Simulation summary

| Formula | Space group | System | Theory | Remark | Result | measured |
|---|---|---|---|---|---|---|
| AgGaSe$_{2}$ | P4$_{2}$/m | - | M06-SX | - | absorption edge at α = 10 μm⁻¹ 4.331 eV; reflectance at 589 nm 14.13 %; n at 589 nm 2.204; imaginary refractive index (589 nm) 0.000; n at 193 nm 2.412; imaginary refractive index (193 nm) 1.386 | AgGaSe2 (chalcopyrite, I-42d): refractive index 2.8 |
| Ti$_{6}$Ga$_{2}$Se | Fm-3m | - | SG4 | without LO-TO splitting | ω$_{max}$(Γ) 409 1/cm | - |
| Sc$_{4}$SnSe$_{3}$ | Cmmm | in the unit cell of Sc$_{4}$GeSe$_{3}$ | r2SCAN | - | bulk modulus B$_{0}$ 96 GPa | - |
| Ga$_{2}$TeS | P4/mmm | - | MACE-MPA-0 (machine-learned potential) | - | lowest ω$_{opt}$(Γ) (< 0 if imaginary) -145.5 1/cm | - |
| ZrMo$_{2}$O$_{8}$ | C2/m | - | LDA | - | m$_{e}$* 0.97 m₀ | - |
| triclinic Mg$_{2}$V$_{2}$O$_{7}$ | - | -1.5% equibiaxial strain in (001) | r2SCAN+D3(BJ) | doubtful | m$_{e}$* 4.11 m₀ | - |
| Y2FeC2 | C2/m | no spin | r2SCAN | - | calculated band gap 0.00 eV | - |
| Gd$_{2}$CN$_{2}$O$_{2}$ | P-3m1 | - | r2SCAN | - | hole effective mass (harmonic mean over directions) 3.539 m₀; highest spin moment of any atom 6.915 μ_B | - |
| Mo2Ru7Co3 | Pm | - | r2SCAN | doubtful | cell volume per atom 13.1 Å3/atom | - |
| FeRu4In5 | P4/mmm | - | SevenNet-l3i5 (machine-learned potential) | - | elastic modulus C$_{44}$ 35.86 GPa; polycrystalline Poisson's ratio ν (Hill average) 0.405; v$_{L}$ (polycrystal) 4.418 km/s; shear sound speed (polycrystalline) 1.763 km/s; Θ$_{D}$ (elastic) 230.8 K | - |
| Mg$_{4}$Ag$_{3}$ | I4/mmm | - | PET-OMAD-S (machine-learned potential) | - | bulk modulus B$_{0}$ 59 GPa | - |
| KGaC2O6 | R-3 | - | r2SCAN | - | calculated band gap 4.54 eV | - |